DFT results

second intermediate in the aqueous cleavage of the Si-N bond of SiF3-NHSiH3 (a cluster model of silicon nitride) by acid hydrolysis with H3O⁺, 3 further explicit waters, etchant at 1 mol/L, associative path; at this point: adduct by ωB97M-V/SMD//B3LYP-D4 (remark: a structure keeps a stray imaginary mode) => Wiberg bond index of the Si–N bond to the leaving group 0.45, IAO-derived charge of the silicon center 2.02 e, IAO charge q(N) of the leaving atom -0.95 e, Wiberg bond index of the newly formed Si–O bond 0.68
first intermediate in the wet etching of silicon nitride by H2F3⁻(aq), modeled as Si-N bond breaking in the Si(NH2)2(OH)-NHSiH3 cluster, 3 further explicit waters, etchant at 1 mol/L, associative path; at this point: adduct by ωB97M-V/SMD//B3LYP-D4 => Wiberg bond index of the Si–N bond to the leaving group 0.75, IAO-derived charge of the silicon center 1.81 e, IAO charge q(N) of the leaving atom -1.19 e, Wiberg bond index of the newly formed Si–F bond 0.47
third intermediate in the aqueous cleavage of the Si-N bond of Si(NH2)2F-NHSiH3 (a cluster model of silicon nitride) by HF, 3 further explicit waters, etchant at 1 mol/L, associative path; at this point: adduct by ωB97M-V/SMD//B3LYP-D4 => Wiberg bond index of the Si–N bond to the leaving group 0.65, IAO-derived charge of the silicon center 1.84 e, IAO charge q(N) of the leaving atom -1.20 e, Wiberg bond index of the newly formed Si–O bond 0.56
first transition state in the aqueous cleavage of the Si-N bond of Si(NH2)3-NHSi(CH3)3 (a cluster model of SiCN) by acid hydrolysis with H3O⁺, 3 further explicit waters, etchant at 1 mol/L, associative path; at this point: Si-O forms by ωB97M-V/SMD//B3LYP-D4 => Wiberg bond index of the Si–N bond to the leaving group 0.80, IAO-derived charge of the silicon center 1.72 e, IAO charge q(N) of the leaving atom -1.18 e, WBI of the forming Si–O bond 0.22
third intermediate in the aqueous cleavage of the Si-N bond of Si(NHSiH3)(NH2)2-NH2 (a cluster model of silicon nitride) by H3PO4, 3 further explicit waters, etchant at 1 mol/L, associative path; at this point: adduct by ωB97M-V/SMD//B3LYP-D4 => Wiberg bond index of the Si–N bond to the leaving group 0.49, IAO-derived charge of the silicon center 1.76 e, IAO charge q(N) of the leaving atom -0.78 e, Wiberg bond index of the newly formed Si–O bond 0.79
ninth transition state in the aqueous cleavage of the Si-N bond of Si(NH2)3-NHSi(OH)3 (a cluster model of silicon nitride) by water (helped by H3PO4), 3 further explicit waters, etchant at 1 mol/L, associative path; at this point: H transfer by ωB97M-V/SMD//B3LYP-D4 => Wiberg bond index of the Si–N bond to the leaving group 0.44, IAO-derived charge of the silicon center 1.75 e, IAO charge q(N) of the leaving atom -0.96 e
second intermediate in the aqueous cleavage of the Si-N bond of SiF3-N(SiH3)2 (a cluster model of silicon nitride) by water (helped by NH4⁺), 3 further explicit waters, etchant at 1 mol/L, associative path; at this point: adduct by ωB97M-V/SMD//B3LYP-D4 => Wiberg bond index of the Si–N bond to the leaving group 0.72, IAO-derived charge of the silicon center 1.96 e, IAO charge q(N) of the leaving atom -1.33 e, Wiberg bond index of the newly formed Si–O bond 0.65
TS3 (Si–N bond cleavage, Si nitride model cluster Si(NH2)2F-NHSiH3, aqueous OH⁻ etchant), 2 further explicit waters, etchant at 1 mol/L, associative path; at this point: Si-N breaks and H transfer by ωB97M-V/SMD//B3LYP-D4 => Wiberg bond index of the Si–N bond to the leaving group 0.21, IAO-derived charge of the silicon center 1.82 e, IAO charge q(N) of the leaving atom -0.97 e
second intermediate in the aqueous cleavage of the Si-N bond of Si(NH2)F2-NH2 (a cluster model of silicon nitride) by HF with H3O⁺, 3 further explicit waters, etchant at 1 mol/L, its parts already together, associative path; at this point: adduct by ωB97M-V/SMD//B3LYP-D4 => Wiberg bond index of the Si–N bond to the leaving group 0.45, IAO-derived charge of the silicon center 1.97 e, IAO charge q(N) of the leaving atom -0.78 e
the third intermediate in the aqueous cleavage of the Si-N bond of Si(NHSiH3)(NH2)2-NHSiH3 (a cluster model of silicon nitride) by HF2⁻, 3 further explicit waters, etchant at 1 mol/L, associative path; at this point: adduct by ωB97M-V/SMD//B3LYP-D4 => Wiberg bond index of the Si–N bond to the leaving group 0.78, IAO-derived charge of the silicon center 1.76 e, IAO charge q(N) of the leaving atom -1.18 e, Wiberg bond index of the newly formed Si–F bond 0.45
third transition state in the aqueous cleavage of the Si-N bond of Si(OH)3-NH2 (a cluster model of silicon nitride) by F⁻, 4 further explicit waters, etchant at 1 mol/L, associative path; at this point: H transfer by ωB97M-V/SMD//B3LYP-D4 => Wiberg bond index of the Si–N bond to the leaving group 0.39, IAO-derived charge of the silicon center 1.89 e, IAO charge q(N) of the leaving atom -0.77 e
TS1 for Si–N bond cleavage in Si(NH2)3–NHSiH3 (silicon nitride cluster model) by H2PO4⁻ in water, 3 further explicit waters, etchant at 1 mol/L, associative path; at this point: Si-O forms by ωB97M-V/SMD//B3LYP-D4 => Wiberg bond index of the Si–N bond to the leaving group 0.82, IAO-derived charge of the silicon center 1.73 e, IAO charge q(N) of the leaving atom -1.17 e, WBI of the forming Si–O bond 0.21